Computed values

At the r2SCAN level, Al3GaPd4Y2 (P-4m2, tetragonal) shows a plasma frequency of 5.13 eV, a rms Fermi velocity of 5.66 ×10⁵ m/s, a resistivity times mean free path of 11.0 ×10⁻¹⁶ Ω m², a lowest plasma frequency of 3.86 eV, a highest plasma frequency of 5.67 eV and a resistivity times mean free path along best axis of 8.97 ×10⁻¹⁶ Ω m².

At the r2SCAN level, CoNi2ZnN (P4/mmm) shows a plasma frequency of 3.13 eV, a rms Fermi velocity of 3.33 ×10⁵ m/s, a resistivity times mean free path of 18.5 ×10⁻¹⁶ Ω m², a lowest plasma frequency of 2.98 eV, a highest plasma frequency of 3.40 eV and a resistivity times mean free path along best axis of 13.8 ×10⁻¹⁶ Ω m².

At the r2SCAN level, CaGa2Mg2 (I4/mmm, tetragonal) shows a plasma frequency of 5.18 eV, a rms Fermi velocity of 6.88 ×10⁵ m/s, a resistivity times mean free path of 14.0 ×10⁻¹⁶ Ω m², a lowest plasma frequency of 4.79 eV, a highest plasma frequency of 5.37 eV and a resistivity times mean free path along best axis of 13.2 ×10⁻¹⁶ Ω m².

At the r²SCAN+U level, Ag6Cl12Np (R-3, rhombohedral) shows a plasma frequency of 0.63 eV, a rms Fermi velocity of 1.47 ×10⁵ m/s, a resistivity times mean free path of 194 ×10⁻¹⁶ Ω m², a lowest plasma frequency of 0.08 eV, a highest plasma frequency of 0.76 eV and a resistivity times mean free path along best axis of 131 ×10⁻¹⁶ Ω m².

According to r2SCAN, As3Ca2Pd2Pt2 (I-4m2, tetragonal) has a plasma frequency of 3.37 eV, a rms Fermi velocity of 4.98 ×10⁵ m/s, a resistivity times mean free path of 22.4 ×10⁻¹⁶ Ω m², a lowest plasma frequency of 2.13 eV, a highest plasma frequency of 3.84 eV and a resistivity times mean free path along best axis of 17.6 ×10⁻¹⁶ Ω m².

According to r2SCAN, Au2Ho (I4/mmm, tetragonal) has a plasma frequency of 5.16 eV, a rms Fermi velocity of 7.96 ×10⁵ m/s, a resistivity times mean free path of 15.5 ×10⁻¹⁶ Ω m², a lowest plasma frequency of 5.06 eV, a highest plasma frequency of 5.35 eV and a resistivity times mean free path along best axis of 13.6 ×10⁻¹⁶ Ω m².

According to r2SCAN, NiPtSi2 (P2_1/m, monoclinic) has a plasma frequency of 4.68 eV, a rms Fermi velocity of 5.59 ×10⁵ m/s, a resistivity times mean free path of 14.2 ×10⁻¹⁶ Ω m², a lowest plasma frequency of 4.16 eV, a highest plasma frequency of 5.13 eV and a resistivity times mean free path along best axis of 12.5 ×10⁻¹⁶ Ω m².

At the r2SCAN level, Nb2V4W3 (P-3m1, trigonal) shows a plasma frequency of 6.26 eV, a rms Fermi velocity of 4.44 ×10⁵ m/s, a resistivity times mean free path of 6.28 ×10⁻¹⁶ Ω m², a lowest plasma frequency of 5.99 eV, a highest plasma frequency of 6.39 eV and a resistivity times mean free path along best axis of 5.95 ×10⁻¹⁶ Ω m².

At the r2SCAN level, AlNi9Ti2 (P4/mmm, tetragonal) shows a plasma frequency of 2.42 eV, a rms Fermi velocity of 2.45 ×10⁵ m/s, a resistivity times mean free path of 27.3 ×10⁻¹⁶ Ω m², a lowest plasma frequency of 2.17 eV, a highest plasma frequency of 2.54 eV and a resistivity times mean free path along best axis of 24.8 ×10⁻¹⁶ Ω m².

At the r2SCAN level, CaLaNiZn (Amm2, orthorhombic) shows a plasma frequency of 2.89 eV, a rms Fermi velocity of 3.69 ×10⁵ m/s, a resistivity times mean free path of 23.0 ×10⁻¹⁶ Ω m², a lowest plasma frequency of 2.80 eV, a highest plasma frequency of 3.01 eV and a resistivity times mean free path along best axis of 20.6 ×10⁻¹⁶ Ω m².

At the r²SCAN+U level, F8NaNp2 (P-1, triclinic) shows a plasma frequency of 0.46 eV, a rms Fermi velocity of 0.37 ×10⁵ m/s, a resistivity times mean free path of 93.1 ×10⁻¹⁶ Ω m², a lowest plasma frequency of 0.20 eV, a highest plasma frequency of 0.65 eV and a resistivity times mean free path along best axis of 48.6 ×10⁻¹⁶ Ω m².

According to r2SCAN, CrNiPt2 (I4/mmm, tetragonal) has a plasma frequency of 5.05 eV, a rms Fermi velocity of 3.84 ×10⁵ m/s, a resistivity times mean free path of 7.96 ×10⁻¹⁶ Ω m², a lowest plasma frequency of 4.19 eV, a highest plasma frequency of 5.44 eV and a resistivity times mean free path along best axis of 7.01 ×10⁻¹⁶ Ω m².

At the r2SCAN level, CuNa4Pu3S8 (R-3m, rhombohedral) shows a plasma frequency of 0.60 eV, a rms Fermi velocity of 0.64 ×10⁵ m/s, a resistivity times mean free path of 93.8 ×10⁻¹⁶ Ω m², a lowest plasma frequency of 0.40 eV, a highest plasma frequency of 0.68 eV and a resistivity times mean free path along best axis of 74.3 ×10⁻¹⁶ Ω m².

According to r2SCAN, MgRuSi (I4mm, tetragonal) has a plasma frequency of 1.28 eV, a rms Fermi velocity of 3.20 ×10⁵ m/s, a resistivity times mean free path of 117 ×10⁻¹⁶ Ω m², a lowest plasma frequency of 1.14 eV, a highest plasma frequency of 1.53 eV and a resistivity times mean free path along best axis of 95.9 ×10⁻¹⁶ Ω m².

At the r2SCAN level, Ag2AuPd (I4/mmm, tetragonal) shows a plasma frequency of 7.00 eV, a rms Fermi velocity of 10.5 ×10⁵ m/s, a resistivity times mean free path of 11.2 ×10⁻¹⁶ Ω m², a lowest plasma frequency of 6.99 eV, a highest plasma frequency of 7.00 eV and a resistivity times mean free path along best axis of 11.1 ×10⁻¹⁶ Ω m².

At the r2SCAN level, Hf2Sc3 (C2/c, monoclinic) shows a plasma frequency of 2.38 eV, a rms Fermi velocity of 1.93 ×10⁵ m/s, a resistivity times mean free path of 18.6 ×10⁻¹⁶ Ω m², a lowest plasma frequency of 2.10 eV, a highest plasma frequency of 2.62 eV and a resistivity times mean free path along best axis of 15.9 ×10⁻¹⁶ Ω m².